Calculated properties

SiO₂ in the amorphous state, reaction Si-O + HCl → Si-Cl + H-O of one molecule with one Si-O bond, at one 1.63 Å bond picked for a low product, with the attacked Si bonded to 4 O, and the leaving O to 2 Si at an angle of 143° to the bond, with the molecule beside it, before it reacts
functional: r2SCAN+rVV10
remark: a learned potential made the glass
internuclear distance r between the attacked silicon and the leaving oxygen: 1.63 angstrom
r(Si_attacked–Cl_molecule): 4.04 angstrom
Cl(molecule)–H(transferred) distance: 1.29 angstrom
separation between the departing oxygen and the hydrogen being transferred: 2.74 angstrom

organosilica glass (SiCOH) with Si:CH3 = 3:2 (model composition Si₂₇C₁₈O₄₅H₅₄), reaction Si-O + H2O → Si-OH + H-O of one molecule with one Si-O bond, at one 1.64 Å bond picked for a low product, with the attacked Si bonded to 3 O and 1 C, and the leaving O to 2 Si at an angle of 140° to the bond, with the molecule beside it, before it reacts
functional: r2SCAN+rVV10
remark: the glass is a bond-switching model
internuclear distance r between the attacked silicon and the leaving oxygen: 1.64 angstrom
r(Si_attacked–O_molecule): 4.19 angstrom
O(molecule)–H(transferred) distance: 0.97 angstrom
separation between the departing oxygen and the hydrogen being transferred: 4.90 angstrom